copper (No. 225), Pb impurity on the (100) surface, (9 -1 1) vicinal without reconstruction, Pb adatoms on 11.4 Å wide terraces separated by steps running along [011], Pb–Pb spacing 7.6 Å parallel to the steps by DFT-PBEsol => height above the unrelaxed terrace 1.97 Å, shortest Pb-Cu distance 2.69 Å